1. cubic ordered Mg0.25Zn0.75Se (space group P-43m), As_Zn, an ordered alloy: DD-RSH-CAM spectral width of the emission at T = 300 K (h⁺ capture, initial q = 0) 0.55 eV
2. HfSiO4 (space group I41/amd), vanadium (V, which isn't a vacancy) on Hf's site, charge -2, spin 3/2, about C2v symmetry, nucleus: O with 1 Si at 1.60 Å, 1 Hf at 2.16 Å and 1 V at 2.22 Å, 2.22 Å from the atom with the most spin, mean of 2 alike: r2SCAN on HSE06 geometries nuclear quadrupole coupling constant of ¹⁷O -2.62 MHz, N↑ − N↓ in the atom's Voronoi cell 0.028 electrons
3. Ru(10-10) with its terrace covered by 9.8 F per nm², etch step *RuO2 + *F → RuO2F(g) (the Ru is an adatom, and takes F from the terrace), 0.92 nm² cell: r2SCAN+rVV10 (remark: not checked against measurements; r2SCAN+rVV10's magnetism here may be an artefact; the open-shell product is less sure) effective activation energy E_a,eff (largest uphill climb from any state to a later one, desorption included) 4.67 eV
4. clean (111) surface of rhodium, surface Rh atom (bonded to 9 Rh, and to P of the adsorbate; 0.1 Å above the adsorbate-free surface's top heavy atom) beside intact adsorbed PCl3, coverage 1.01 per nm²: PBEsol ΔSCF on r2SCAN+rVV10 geometries (remark: its lab check passed, but had no case like this; at best metastable, as a reacted form is lower) E_B(Rh 3d5/2) (E_F = 0, calibrated to one experimental line) 307.39 eV, XPS chemical shift of Rh 3d5/2 from the substrate component 0.17 eV